Simulation summary

CaPd2AsP3 (Imm2), under biaxial strain of +2.4% in the (001) plane
functional: BEEF-vdW
remark: without LO-TO splitting
highest zone-center phonon: 455 cm⁻¹

Ru3Al5 (P4mm)
functional: DFT (PBEsol)
calculated band gap: 0.00 eV

LaYCu2Ga2 (P-3m1), with the lattice vectors of LaYCu2Si2
functional: r2SCAN meta-GGA
density of states within about 0.2 eV of the Fermi level: 0.807 states/eV per atom
Drude plasma energy (mean over directions): 4.573 eV
Drude plasma energy (in the basal plane): 4.807 eV
Drude plasma energy (along c): 4.066 eV
resistivity times mean free path, ρλ (mean over directions): 11.42 10⁻¹⁶ Ω m²
resistivity times mean free path, ρλ (in the basal plane): 10.77 10⁻¹⁶ Ω m²

Cs2AuCl (Fm-3m)
functional: RPA@r2SCAN
formation energy: -1.30 eV per atom

CaTe3 (Aea2)
functional: DFT-LDA
volume: 30.6 Å³ per atom

Pb2Sn2HgS5 (Cm), +0.75% biaxial strain in the (010) plane
functional: r2SCAN meta-GGA
volume: 26.1 Å³ per atom

CoPtCu (Imm2)
functional: r2SCAN meta-GGA
density of states within about 0.2 eV of the Fermi level: 0.749 states/eV per atom
mean Fermi velocity: 3.877 10⁵ m/s
spin polarisation near the Fermi level: -61.17 %
largest spin moment on one atom: 2.138 μB

CoPdGe4 (R-3m)
functional: DFT-LDA
density of states within about 0.2 eV of the Fermi level: 0.371 states/eV per atom

LiLaS2 (R-3m)
functional: DFT (PBEsol)
elastic Debye temperature: 285.4 K

Rb2NaP (P63/mmc), -0.75% biaxial strain in the (0001) plane
functional: rSCAN
volume: 33.6 Å³ per atom

ReNi5 (Cmmm)
functional: r2SCAN meta-GGA
density of states within about 0.2 eV of the Fermi level: 0.933 states/eV per atom

PdAuSb2 (P-3m1)
functional: SevenNet-l3i5 (machine-learned potential)
bulk modulus: 90 GPa

CdZn5S4Te2 (P3m1)
functional: SevenNet-0 (machine-learned potential)
elastic constant C44: 16.25 GPa
Poisson's ratio (Hill average): 0.350
longitudinal speed of sound in a polycrystal: 4.095 km/s
transverse speed of sound in a polycrystal: 1.967 km/s
elastic Debye temperature: 227.8 K

WO3 (Pbcm), +1.5% uniaxial strain along [100]
functional: HSE06 hybrid DFT
calculated band gap: 2.56 eV
experimental value: unstrained WO3 (phase not stated): band gap = 2.8 eV (orthorhombic)

MgAu2Al (Cm)
functional: r2SCAN meta-GGA
volume: 17.0 Å³ per atom

HfZrRh2P2 (R3m)
functional: LAK
calculated band gap: 1.64 eV

LaAgInGa2 (Imm2)
functional: r2SCAN meta-GGA
volume: 22.2 Å³ per atom

HgZnSSe (R3m), under biaxial strain of -1% in the (0001) plane
functional: DFT (PBEsol)
energy relative to the unstrained cell: 1.460 meV/atom
mean in-plane stress, positive in tension: -0.990 GPa

Ag2LiRhH6 (P-3m1)
functional: r2SCAN+D3(BJ)-ATM
electron effective mass: 0.48 electron masses

Sr2PtPd3 (R-3m)
functional: SCAN+rVV10
density of states within about 0.2 eV of the Fermi level: 0.500 states/eV per atom

Pb3CdSe4 (C2/m), under biaxial strain of -0.75% in the (010) plane
functional: r2SCAN meta-GGA
longest distance from Pb to its first shell of neighbours: 3.173 Å
strain normal to the (010) plane: 0.710 %

SrMgZnGa2 (I-4m2)
functional: MACE-MPA-0 (machine-learned potential)
shear modulus (Hill average): 25.80 GPa
Young's modulus (Hill average): 64.33 GPa
elastic constant C11: 70.92 GPa
elastic constant C12: 25.55 GPa
elastic constant C13: 31.21 GPa
elastic constant C33: 63.63 GPa

PdNiO2 (R-3m), under biaxial strain of -1% in the (0001) plane
functional: r2SCAN meta-GGA
strain normal to the (0001) plane: 0.538 %

YCuPb5 (P4/mmm)
functional: HSE06 hybrid DFT
calculated band gap: 0.00 eV